{"compound": "SiH(CH₃)₃(ads) → SiH(CH₃)₂(ads) + CH₃(ads) on F-covered Ru(0001), initial F coverage 11.8 atoms nm⁻²", "system": "surface cell area 1.02 nm²", "method": "harmonic transition-state theory on r2SCAN+rVV10//rev-vdW-DF2", "remark": "the same calculation in rev-vdW-DF2 missed its lab check on clean surfaces' barriers; only an estimate, as no saddle converged; may be too fast, as any rise to the separated fragments isn't counted", "200 °C forward rate constant, log10(k/s⁻¹)": -6.9, "300 °C forward rate constant, log10(k/s⁻¹)": -3.8, "400 °C forward rate constant, log10(k/s⁻¹)": -1.6, "log10 γ (reaction probability per gas-phase collision with the surface, no blocking by the layer, 300 °C)": -12.7}
{"compound": "ferroelectric Pca2_1 ZrO₂(001) film sandwiched between W(110) electrodes under short-circuit conditions", "system": "8 cation planes thick, bcc W strained to fit the film, abrupt single-domain model, polarization counted from cubic fluorite, with 1/2 O added for each outermost cation at its top interface, polarized away from the top interface, planes counted from the interface that the polarization points away from", "method": "r2SCAN+rVV10", "remark": "not checked against measurements", "DOS at the Fermi level in cation layer 7 [per eV per cation]": 0.0080, "DOS at the Fermi level in cation layer 8 [per eV per cation]": 0.20}
{"compound": "a-In-Zn-O (cation ratio In:Zn = 5:1)", "system": "In atom (with a share of the trapped electrons; neighbours O at 2.17, 2.24, 2.25 and 2.26 Å; nearest metal In at 2.86 Å; 1.8 Å from the defect) at an O vacancy with one H 2.1 Å away (charge -1; as H on metal; the missing O was bonded to 3 In; the metals nearest to the vacant site are In at 1.7 Å, In at 1.8 Å, In at 2.2 Å, In at 3.6 Å and In at 3.9 Å)", "method": "r2SCAN", "remark": "not checked against measurements; a learned potential made the glass; the structure isn't a minimum in HSE06; metals trap two of the electrons, and in HSE06 such forms are almost never as stable as charge +1; without the cell's charged background, about 0.2 eV higher per unit of positive charge; with the core hole its sign may differ", "initial-state ΔBE(In 1s) vs. the In mean in the defect-free film [eV]": 0.61, "In 1s BE shift (initial state only, same atom, defective minus pristine) [eV]": 0.32}
{"compound": "aminated m-HfO₂(001) with 3.8 bridging NH₂/nm² and 3.8 bridging OH/nm²", "system": "surface Hf atom (bonded to 6 O, and to F of the adsorbate; 1.6 Å below the adsorbate-free surface's top heavy atom) beside reacted HF (split into F (on Hf) and H (on N)), adsorbate coverage of 0.95 per nm²", "method": "r2SCAN+rVV10", "remark": "the surface is metastable, as it has a lower form; other products may be lower", "shortest Hf–O bond length [Å]": 2.01, "length of the longest hafnium–oxygen bond [Å]": 2.26, "surface–adsorbate Hf–F bond length [Å]": 2.17}
{"compound": "aniline adsorbed on AlN(0001), with OH on three in four of the top Al atoms and H2O on the rest", "system": "coverage 1.00 per nm², intact", "method": "r2SCAN+rVV10", "remark": "the slab has an unscreened polarization field; the surface is metastable, as it has a lower form", "shortest O-H···N hydrogen bond length, from surface H to acceptor N [Å]": 1.54, "largest change in C-N bond length on adsorption [Å]": 0.029, "largest change in N-H bond length on adsorption [Å]": 0.017}
{"compound": "oxidative addition CuI(g) + N₂H₄(g) → Cu(NH₂)₂I(g)", "method": "ωB97M-V//ωB97X-D3(BJ)", "remark": "this method missed its lab check on transition metals' reaction enthalpies; spin-contaminated; the path may end in a higher isomer of the product", "enthalpy change of the reaction at 298 K [kJ/mol]": -7.4, "free enthalpy of reaction ΔrG at 100 °C and 1 bar [kJ/mol]": 41.2, "free enthalpy of reaction ΔrG at 200 °C and 1 bar [kJ/mol]": 54.0, "free enthalpy of reaction ΔrG at 300 °C and 1 bar [kJ/mol]": 66.4, "free enthalpy of reaction ΔrG at 400 °C and 1 bar [kJ/mol]": 78.4}
{"compound": "a-In-Ga-O (cation ratio In:Ga = 2:1)", "system": "In atom (bonded to 5 O and 1 H; to 6 O without the defect; 1.86 Å from the defect) at an O vacancy holding one H (charge +1; as H on metal; the missing O was bonded to 2 In and 2 Ga; nearest metals In at 1.9 Å, Ga at 2.0 Å, In at 2.1 Å, Ga at 2.9 Å and Ga at 3.6 Å)", "method": "r2SCAN", "remark": "not checked against measurements; a learned potential made the glass; includes a lasting rearrangement of the glass; without the cell's charged background, about 0.2 eV higher per unit of positive charge; with the core hole its sign may differ", "initial-state ΔBE(In 1s) vs. the In mean in the defect-free film [eV]": 0.13, "In 1s BE shift (initial state only, same atom, defective minus pristine) [eV]": 0.23}
{"compound": "shorted capacitor of tetragonal (P4mm) PbTiO₃ (001) on SrO-ended SrRuO₃(001) and under Al(001)", "system": "17 cation planes terminated by TiO₂, cubic perovskite SrRuO₃ and fcc Al electrodes strained to the film, abrupt, single domain, P pointing away from the top electrode after spontaneous back-switching from the opposite direction", "method": "r2SCAN+rVV10", "remark": "not checked against measurements; an electrode reconstructed", "strain normal to the interface at the film's mid-thickness, taking bulk with the same in-plane lattice as zero [%]": -0.8}